{"formula": "Y6C2Bi3", "sg": "#139", "xc": "r2SCAN+rVV10", "C-site Vzz [×10²¹ V/m²]": -0.25, "carbon electric field gradient (EFG) asymmetry parameter": 0.00}
{"formula": "CrFe5", "sg": "#65", "xc": "r2SCAN", "Cr-site Vzz [×10²¹ V/m²]": 1.28, "chromium electric field gradient (EFG) asymmetry parameter": 0.61, "unsigned quadrupole coupling constant (QCC) of Cr [MHz]": 4.63, "position of the highest-frequency peak in the chromium NQR spectrum [MHz]": 2.45}
{"formula": "Hf(O2)(SO4)", "sg": "Pnma", "xc": "r2SCAN", "Hf-site Vzz [×10²¹ V/m²]": 5.53, "hafnium electric field gradient (EFG) asymmetry parameter": 0.51, "unsigned quadrupole coupling constant (QCC) of Hf [MHz]": 451, "position of the highest-frequency peak in the hafnium NQR spectrum [MHz]": 94.0, "S-site Vzz [×10²¹ V/m²]": 0.44, "sulfur electric field gradient (EFG) asymmetry parameter": 0.80}
{"formula": "Sc8Al", "sg": "#139", "xc": "r2SCAN", "Al-site Vzz [×10²¹ V/m²]": -0.93, "aluminum electric field gradient (EFG) asymmetry parameter": 0.00, "unsigned quadrupole coupling constant (QCC) of Al [MHz]": 3.29, "position of the highest-frequency peak in the aluminum NQR spectrum [MHz]": 0.987}
{"formula": "SrPuO4", "sg": "#12", "xc": "r2SCAN+U", "Sr-site Vzz [×10²¹ V/m²]": -3.75, "strontium electric field gradient (EFG) asymmetry parameter": 0.49, "unsigned quadrupole coupling constant (QCC) of Sr [MHz]": 27.7, "position of the highest-frequency peak in the strontium NQR spectrum [MHz]": 4.52}
{"formula": "Fe8Co2Ga", "sg": "#12", "xc": "r2SCAN", "Co-site Vzz [×10²¹ V/m²]": -1.91, "cobalt electric field gradient (EFG) asymmetry parameter": 0.76, "unsigned quadrupole coupling constant (QCC) of Co [MHz]": 19.4, "position of the highest-frequency peak in the cobalt NQR spectrum [MHz]": 3.89, "Ga-site Vzz [×10²¹ V/m²]": 3.07, "gallium electric field gradient (EFG) asymmetry parameter": 0.32}
{"formula": "CsYCoS3", "sg": "#63", "xc": "r2SCAN+rVV10", "Cs-site Vzz [×10²¹ V/m²]": 6.79, "cesium electric field gradient (EFG) asymmetry parameter": 0.69, "unsigned quadrupole coupling constant (QCC) of Cs [MHz]": 0.563, "position of the highest-frequency peak in the cesium NQR spectrum [MHz]": 0.114, "Y-site Vzz [×10²¹ V/m²]": 3.88, "yttrium electric field gradient (EFG) asymmetry parameter": 0.29}
{"formula": "Hf4Zr3", "sg": "P63/m", "xc": "r2SCAN", "Zr-site Vzz [×10²¹ V/m²]": 5.26, "zirconium electric field gradient (EFG) asymmetry parameter": 0.13, "unsigned quadrupole coupling constant (QCC) of Zr [MHz]": 22.4, "position of the highest-frequency peak in the zirconium NQR spectrum [MHz]": 6.70}